First-principles data

[r2SCAN shifted to the HSE06 gap] FrY(BH4)4 (space group I41/a): ordinary index n_o at 589 nm (E ⊥ c) = 1.59, refractive index along the c axis at 589 nm = 1.58
[DFT-r2SCAN] tetragonal Ni-Pd compound NiPd₄ (space group I4/mmm): local magnetic moment on Ni = 1.11 μB
[DFT-r2SCAN] AgCrUS4 (space group Imma): theoretical band-gap energy (incl. SOC) = 0.00 eV
[DFT-r2SCAN] monoclinic Pd₆SbAs₂ (space group C2/m): palladium 4d density of states at the Fermi energy per eV per palladium atom = 0.31, antimony 5s density of states at the Fermi energy per eV per antimony atom = 0.054, antimony 5p density of states at the Fermi energy per eV per antimony atom = 0.47, arsenic 4s density of states at the Fermi energy per eV per arsenic atom = 0.069, arsenic 4p density of states at the Fermi energy per eV per arsenic atom = 0.47
[DFT-r2SCAN] tetragonal strontium manganese palladium germanide (Sr₂MnPd₄Ge₃) (space group P4̄m2): E_form = -0.7 eV atom⁻¹
[DFT-r2SCAN] monoclinic Sc-Fe-Pd compound Sc₈Fe₂Pd (space group C2/m): electric field gradient V_zz at Fe = 1.07 ×10²¹ V/m², asymmetry parameter of the electric field gradient at Fe = 0.28, electric field gradient V_zz at Pd = 21.2 ×10²¹ V/m², asymmetry parameter of the electric field gradient at Pd = 0.53, modulus of the palladium nuclear quadrupole coupling e²Qq/h = 338 MHz, highest Pd NQR frequency = 96.6 MHz
[DFT-r2SCAN] hexagonal Mg-Rh-Pt-In compound Mg₃RhPt₂In₃ (space group P6̄2m): absorption cross section per unit volume of a small sphere in water from 400 to 700 nm = 22 μm²/μm³, absorption cross section per unit volume of a small sphere in water from 700 to 1350 nm = 3.8 μm²/μm³
[r2SCAN+U] monoclinic vanadium oxide (V₅O₁₂) (space group C2): Curie point = 23 K, mean-field transition temperature T_MF = 59 K, Curie–Weiss temperature = 59 K, spin-wave bandwidth = 53 meV
[DFT-r2SCAN] Zr2MnGa2 (space group P4/mbm): E_form = -0.5 eV atom⁻¹
[DFT-r2SCAN] orthorhombic Ni-Rh-Ir compound NiRhIr (space group Imm2): elastic stiffness constant C44 = 174 GPa, elastic stiffness constant C55 = 105 GPa, elastic stiffness constant C66 = 193 GPa
[r2SCAN+rVV10] orthorhombic rubidium strontium chloride (RbSrCl₃) (space group Pnma): hole eff. mass (b direction) = 8.9 m_0, effective hole mass along the crystallographic c axis = 20 m_0, hole eff. mass (a direction) = 20 m_0
[r2SCAN shifted to the HSE06 gap] tetragonal rubidium magnesium hydride (Rb₃MgH₅) (space group I4/mcm): direct absorption onset at α = 1 μm⁻¹ = 4.16 eV, theoretical absorption edge offset above E_g = 0.12 eV, direct absorption onset at α = 10 μm⁻¹ = 5.32 eV, coefficient of direct absorption for 589 nm light = 0.00 per μm, ideal solar conversion efficiency of a 0.5 micron thick PV cell without phonon-assisted absorption = 0.0 %
[DFT-r2SCAN] monoclinic scandium rhodium germanide (Sc₃Rh₂Ge₄) (space group C2/m) (remark: metallic, and in good metals electrons carry most of the heat): B/G = 2.12, longitudinal sound velocity = 5.37 km/s, transverse sound velocity = 2.89 km/s, average elastic wave velocity v_m = 3.23 km/s, Debye characteristic temperature = 370 K, minimal lattice thermal conductivity (k_min) = 0.92 W m-1 K-1
[DFT-r2SCAN] orthorhombic La-Fe-In compound La₂Fe₂In (space group Immm): mean Bader charge on lanthanum atoms = 1.16 e, mean Bader charge on iron atoms = -0.68 e, mean Bader charge on indium atoms = -0.96 e
[DFT-r2SCAN] rhombohedral Mg-Zr-Rh compound Mg₂Zr₂Rh₃ (space group R3̄m): interband ε_2 averaged over 800–2500 nm = 33
[r2SCAN with spin–orbit coupling] monoclinic bismuth cadmium sulfide (Bi₄CdS₇) (space group Cm): r2SCAN-calculated gap including spin-orbit effects = 0.67 eV
[DFT-r2SCAN] C49 hafnium disilicide: real permittivity ε′ at 633 nm = 11, Im(ε) at 633 nm = 25
[DFT-r2SCAN] rhombohedral strontium copper fluoride (SrCuF₆) (space group R3̄m): mean Bader atomic volume of strontium = 15.9 Å³, mean Bader atomic volume of copper = 6.4 Å³, mean Bader atomic volume of fluorine = 12.6 Å³
[r2SCAN+U+rVV10 shifted to the HSE06 gap] monoclinic protactinium vanadium chloride (PaVCl₆) (space group C2/m): direct absorption onset at α = 1 μm⁻¹ = 4.19 eV, theoretical absorption edge offset above E_g = 0.99 eV, direct absorption onset at α = 10 μm⁻¹ = 4.43 eV, coefficient of direct absorption for 589 nm light = 0.00 per μm, ideal solar conversion efficiency of a 0.5 micron thick PV cell without phonon-assisted absorption = 0.4 %
[DFT-r2SCAN] tetragonal Mg-In-Ga compound Mg₂InGa (space group P4/mmm): width of the energy range where the principal components of Re ε differ in sign = 0.05 eV, interband ε_2 averaged over 800–2500 nm = 21
[DFT-r2SCAN] rhombohedral nickel palladium platinum telluride (Ni₂PdPtTe₆) (space group R3): Drude plasma energy ħΩ_p = 2.86 eV, square root of the mean-square Fermi velocity = 4.06 ×10⁵ m/s, product of resistivity and mean free path = 26.2 ×10⁻¹⁶ Ω m², minimum plasma frequency = 2.76 eV, highest plasma frequency ω_p in any direction = 2.91 eV, ρλ product along the best axis = 25.4 ×10⁻¹⁶ Ω m²
[DFT-r2SCAN] rhombohedral Y-Mg-Pd-Sn compound YMg₂Pd₄Sn (space group R3̄m): E_form = -0.7 eV atom⁻¹
[DFT-HSE06] triclinic Cu₂Mg(PO₄)₂ (space group P1): theoretical min. direct gap = 3.98 eV
[DFT-r2SCAN] rhombohedral Ba₂Pd₆SbP (space group R3̄m): absorption cross section per unit volume of a small sphere in water from 400 to 700 nm = 21 μm²/μm³, absorption cross section per unit volume of a small sphere in water from 700 to 1350 nm = 7.1 μm²/μm³